crystal & system & functional & remark & ¹⁷O NMR quadrupolar coupling parameter C_Q [MHz] \\
\hline
am-InGaZnO4 & O atom (bonded to 2 In and 1 Ga; 3.44 Å from the defect) at an O vacancy (charge +2; the missing O was bonded to 2 Ga and 1 Zn; nearest metals Ga at 1.6 Å, Zn at 1.9 Å, Zn at 2.5 Å, Ga at 2.8 Å and Zn at 3.1 Å) & HSE06 on r2SCAN geometries & such values missed their lab check; a learned potential made the glass; includes a lasting rearrangement of the glass; the sign means little, as η is near 1 & 3.90 \\